DFT results

Formula  Symmetry  Case  Functional  Remark  Result
monoclinic Ga$_{4}$SeS$_{3}$  #8  -  MGGAC  doubtful  electron band mass 0.51 mₑ
tetragonal Al$_{5}$NbTa$_{2}$  #139  -  PET-OMAD-S (machine-learned potential)  -  ΔH$_{f}$ -0.28 eV atom⁻¹
NbW3S3Se5  P3m1  -2% biaxial strain in the (0001) plane  GFN1-xTB (tight binding)  doubtful: it relaxed to a cell whose proportions differ from the given one's by over 8%  density of states within about 0.4 eV of the Fermi energy 0.428 states/eV per atom; strain-induced change in total energy 8.759 meV/atom; average in-plane normal stress (+ tensile, − compressive) -4.043 GPa
hexagonal CaSb  #194  +4.5% biaxial strain in the (0001) plane  TPSSh  -  volume 35.1 Å3/atom